Calculated properties

When heavily molybdenum-doped SnO2 (P42/mnm) with 3.12% tin-site substitution (8.6×10²⁰ cm⁻³) (periodic dopants in the neutral charge state, lattice vectors of the r2SCAN-relaxed undoped host, spin-orbit effects omitted) is calculated with r²SCAN (remark: not checked against measurements; dopant states pin the Fermi level, so the carrier count is an estimate), the mean energy of the second-lowest minority-spin Mo d level in the conduction band (above the valence band edge) is 4.27 eV, the bottom of the second-lowest minority-spin Mo d level in the conduction band (above the valence band edge) is 4.20 eV, the top of the second-lowest minority-spin Mo d level in the conduction band (above the valence band edge) is 4.36 eV, the filling of the second-lowest minority-spin Mo d level in the conduction band is 0.0 % and the share on Mo of the second-lowest minority-spin Mo d level in the conduction band is 65 %.